First-principles data

## reactant complex of the gas-phase silylation MoO2(acac)2 + SiH2Cl2 → MoO2(SiHCl2)(acac) + Hacac, singlet; Hacac: acetylacetone (enol), acac: acetylacetonate
PW6B95-D3(BJ)//ωB97X-D3(BJ) results
remark: not checked against measurements
H_rel (298 K, separated reactants as zero): -29.0 kJ mol⁻¹

## the product complex of the gas-phase protolysis Ti(N(CH3)2)2Cl2 + CH3OH → Ti(N(CH3)2)(CH3O)Cl2 + HN(CH3)2, singlet
r²SCAN-D4//ωB97X-D3(BJ) results
remark: not checked against measurements
H_rel (298 K, separated reactants as zero): -113.1 kJ mol⁻¹

## the product complex of the gas-phase abstraction Nb(CH3)3Cl2 + NH2 → Nb(CH2)(CH3)2Cl2 + NH3, doublet
PBE0-D3(BJ)//ωB97X-D3(BJ) results
remark: not checked against measurements
H_rel (298 K, separated reactants as zero): -80.6 kJ mol⁻¹

## product-complex minimum on the gas-phase potential energy surface for the protolysis TiH₂Cl₂ + H₂ → TiH₃Cl + HCl, singlet
r²SCAN-D4//ωB97X-D3(BJ) results
remark: not checked against measurements
H_rel (298 K, separated reactants as zero): 177.7 kJ mol⁻¹

## post-reaction complex in the gas-phase reaction of MoO₂Br₂ with Si(NH₂)₃ to give MoOBr₂ and Si(O)(NH₂)₃, doublet; second reactant: a molecular model of a K centre, which is a threefold Si with an unpaired electron; surface modeled: silicon nitride
PBE0-D3(BJ)//ωB97X-D3(BJ) results
remark: not checked against measurements
H_rel (298 K, separated reactants as zero): -357.3 kJ mol⁻¹

## product complex of the gas-phase silylation Cu(dmap)2 + Si2H6 → Cu(SiH3)(dmap) + SiH3OCH(CH2N(CH3)2)(CH3), doublet; dmap: 1-dimethylamino-2-propoxide
r²SCAN-D4//ωB97X-D3(BJ) results
remark: not checked against measurements
H_rel (298 K, separated reactants as zero): -58.7 kJ mol⁻¹

## prereaction complex for the ligand exchange NbH₃F₂(g) + BH₃(g) → NbH₄F(g) + BH₂F(g), singlet
PBE0-D3(BJ)//ωB97X-D3(BJ) results
remark: not checked against measurements
H_rel (298 K, separated reactants as zero): -171.7 kJ mol⁻¹

## reactant complex of the gas-phase abstraction Ir(acac)3 + CH3 → Ir(CH3C(O)CHC(CH2)O)(acac)2 + CH4, doublet; acac: acetylacetonate
ωB97M-V//ωB97X-D3(BJ) results
remark: not checked against measurements
H_rel (298 K, separated reactants as zero): -8.2 kJ mol⁻¹

## reactant complex of the gas-phase abstraction Ru(CH2CHCHCH2)(PhEt) + Br → Ru(cyclo[C(CH2CH2)CHCHCHCHCH])(CH2CHCHCH2) + HBr, doublet; PhEt: ethylbenzene
PBE0-D3(BJ)//ωB97X-D3(BJ) results
remark: not checked against measurements
H_rel (298 K, separated reactants as zero): -125.8 kJ mol⁻¹

## product complex of the gas-phase ligand exchange Nb((CH3)3CN)(N(CH3)2)3 + BCl3 → Nb((CH3)3CN)(N(CH3)2)2Cl + BCl2N(CH3)2, singlet
ωB97M-V//ωB97X-D3(BJ) results
remark: not checked against measurements
H_rel (298 K, separated reactants as zero): -284.2 kJ mol⁻¹

## reactant complex of the gas-phase abstraction Al(CH3CH(CH3)O)(CH3)2 + CF3 → Al(CH3CH(CH3)O)(CH2)(CH3) + CHF3, doublet
PBE0-D3(BJ)//ωB97X-D3(BJ) results
remark: not checked against measurements
H_rel (298 K, separated reactants as zero): -15.6 kJ mol⁻¹

## the product complex of the gas-phase abstraction WBr5 + SiCl3 → WBr4 + SiBrCl3, triplet
ωB97M-V//ωB97X-D3(BJ) results
remark: not checked against measurements; strong spin-orbit coupling is left out
H_rel (298 K, separated reactants as zero): -234.6 kJ mol⁻¹

## the reactant complex of the gas-phase oxidative addition Ir(hfac)(CO) + SiH2Cl2 → IrH(SiHCl2)(hfac)(CO), singlet; hfac: hexafluoroacetylacetonate
r²SCAN-D4//ωB97X-D3(BJ) results
remark: not checked against measurements
H_rel (298 K, separated reactants as zero): -134.0 kJ mol⁻¹

## product-complex minimum on the gas-phase potential energy surface for the protolysis RuHCl(CO)₃ + H₂ → RuH₂(CO)₃ + HCl, singlet
ωB97M-V//ωB97X-D3(BJ) results
remark: not checked against measurements
H_rel (298 K, separated reactants as zero): 28.8 kJ mol⁻¹

## prereaction complex for the ligand exchange SiH₂I₂(g) + AlI₃(g) → SiHI₃(g) + AlHI₂(g), singlet
ωB97M-V//ωB97X-D3(BJ) results
remark: not checked against measurements
H_rel (298 K, separated reactants as zero): -40.6 kJ mol⁻¹

## the reactant complex of the gas-phase abstraction HfI4 + GeH3 → HfI3 + GeH3I, doublet
r²SCAN-D4//ωB97X-D3(BJ) results
remark: not checked against measurements; strong spin-orbit coupling is left out
H_rel (298 K, separated reactants as zero): -29.3 kJ mol⁻¹

## intermediate of the gas-phase protolysis Ru(C2H5)Cp(CO)2 + CH3OH → Ru(CH3O)Cp(CO)2 + C2H6, singlet, in which the incoming O or N is bound to a CO's carbon
ωB97M-V//ωB97X-D3(BJ) results
remark: not checked against measurements
H_rel (298 K, separated reactants as zero): 39.0 kJ mol⁻¹

## reactant-complex minimum on the gas-phase potential energy surface for the addition RuOF₄ + N₂H₄ → Ru(NH₂NH)(OH)F₄, singlet
PBE0-D3(BJ)//ωB97X-D3(BJ) results
remark: not checked against measurements
H_rel (298 K, separated reactants as zero): -113.8 kJ mol⁻¹

## the reactant complex of the gas-phase abstraction Sn(N(CH3)2)4 + OH → Sn(CH3NCH2)(N(CH3)2)3 + H2O, doublet
PBE0-D3(BJ)//ωB97X-D3(BJ) results
remark: not checked against measurements
H_rel (298 K, separated reactants as zero): -168.1 kJ mol⁻¹

## pre-reaction complex for the gas-phase abstraction reaction Ga(C₂H₅)₃ + Cl → Ga(CH₃CH)(C₂H₅)₂ + HCl, doublet
r²SCAN-D4//ωB97X-D3(BJ) results
remark: not checked against measurements
H_rel (298 K, separated reactants as zero): -233.7 kJ mol⁻¹